Simulation summary

r2SCAN meta-GGA run on hexagonal Y4BaSi3O13 [P6_3] finished: density = 4.85 g/cm³, energy above competing phases = 23 meV/atom, cohesive energy = 6.84 eV/atom
r²SCAN+U run on triclinic CrFe2MnO6 [P1] finished: density = 5.20 g/cm³, energy above competing phases = 29 meV/atom
r2SCAN meta-GGA run on orthorhombic Al9Fe3Sr2 [Cmcm] finished: density = 3.88 g/cm³, energy above competing phases = 135 meV/atom, cohesive energy = 3.70 eV/atom, states at Fermi level = 0.48 per eV per atom
r2SCAN meta-GGA run on RbKAs [R-3m] finished: density = 3.05 g/cm³, energy above competing phases = 39 meV/atom, cohesive energy = 1.95 eV/atom
r2SCAN meta-GGA run on trigonal CuOsRe3 [P-3m1] finished: density = 19.12 g/cm³, energy above competing phases = 102 meV/atom, cohesive energy = 6.77 eV/atom, states at Fermi level = 0.57 per eV per atom
r2SCAN meta-GGA run on tetragonal Y2SrH4O2 [I4/mmm] finished: density = 3.96 g/cm³, energy above competing phases = 55 meV/atom, cohesive energy = 4.62 eV/atom
r2SCAN meta-GGA run on Na2AlNbO5 [Cc] finished: density = 3.77 g/cm³, energy above competing phases = 19 meV/atom, cohesive energy = 5.69 eV/atom
vdW-DF3-opt2 run on trigonal Mg3B4H2 [P-3m1] finished: density = 2.17 g/cm³, energy above competing phases = 79 meV/atom, states at Fermi level = 0.20 per eV per atom
r2SCAN meta-GGA run on tetragonal TaRhO4 [I4_1md] finished: density = 8.58 g/cm³, energy above competing phases = 12 meV/atom, cohesive energy = 6.31 eV/atom
r²SCAN+rVV10 run on HfZrBr8 [C2] finished: density = 4.99 g/cm³, energy above competing phases = 44 meV/atom, cohesive energy = 3.98 eV/atom
r2SCAN meta-GGA run on monoclinic Si15As11 [P2/m] finished: density = 3.05 g/cm³, energy above competing phases = 29 meV/atom, cohesive energy = 3.98 eV/atom
r²SCAN+U run on tetragonal WSr3O6 [I4_1/a], spin polarisation off finished: density = 6.29 g/cm³
DFT (PBEsol) run on monoclinic PaInPb2S6 [P2_1/c] finished: density = 6.56 g/cm³, energy above competing phases = 42 meV/atom
r²SCAN+rVV10 run on orthorhombic CaSO4 [Pnma] finished: density = 2.94 g/cm³, energy above competing phases = 48 meV/atom, cohesive energy = 5.18 eV/atom; vs experiment: CaSO4 (Cmcm): cohesive energy 2887.8 kJ/mol, or 4.9883 eV per atom (298.15 K, enthalpy of atomisation at 298 K); CaSO4 (anhydrite, Cmcm): density 2.9 g/cm³
r2SCAN meta-GGA run on tetragonal Tl2ZnSiP4 [I-42m] finished: density = 5.69 g/cm³, energy above competing phases = 144 meV/atom, cohesive energy = 3.07 eV/atom
r2SCAN meta-GGA run on orthorhombic YB3C3 [Pmma] finished: density = 3.50 g/cm³, energy above competing phases = 139 meV/atom, cohesive energy = 6.79 eV/atom, states at Fermi level = 0.10 per eV per atom